Computed values

zinc-blende GaAs (F-43m), O at the As position neighboring Se at the As position, charge +1, spin 1/2, about Cs symmetry, nucleus: As with 4 Ga at 2.43 to 2.46 Å, 6.32 Å from the atom with the most spin; HSE (remark: this charge is never the stable one; rough, as it's sensitive to the k-mesh); ⁷⁵As nuclear quadrupole coupling constant: 19.0 MHz; η: 0.08